At the r2SCAN molecular dynamics level, the recoil ejection of HfF2 from the surface of fluorinated monoclinic HfO2(001), with 7.6 bridging F per nm² (kick along the outward normal to the group HfF2 as a whole with ligands that it shared with its neighbours, which has 4 Hf-O and 2 F-Hf bonds to the surface and whose Hf lies 1.13 Å below the highest atom, 1.06 nm² cell at 0 K, one trajectory after a recoil of 15.49 eV, the departing fragment being the kicked atoms with any ligands that hung on them, less any that have broken away) (remark: may be off, as the trajectory didn't conserve energy well) shows a Δz of the departing fragment at 15.17 fs of 0.55 Å, a Δz of the departing fragment at 31.34 fs of 1.06 Å, a Δz of the departing fragment at 49.08 fs of 1.55 Å, a Δz of the departing fragment at 70.08 fs of 2.06 Å, a Δz of the departing fragment at 94.08 fs of 2.51 Å and a Δz of the departing fragment at 127.39 fs of 3.01 Å.
At the r2SCAN molecular dynamics level, the recoil ejection of AlBr2 from the surface of Br-modified Al(111) (7.3 Br nm⁻² added to the bare surface) (one trajectory at 0 K in a 0.83 nm² cell, AlBr<sub>2</sub> recoiling as a unit along the outward normal with 3.434 eV, with 2 Al-Br bonds to the surface and Al 1.27 Å under the highest atom, departing fragment: kicked atoms with clinging ligands, less any broken away) shows a Δz of the departing fragment at 31.23 fs of 0.56 Å, a Δz of the departing fragment at 62.4 fs of 1.03 Å and a Δz of the departing fragment at 113.05 fs of 1.51 Å.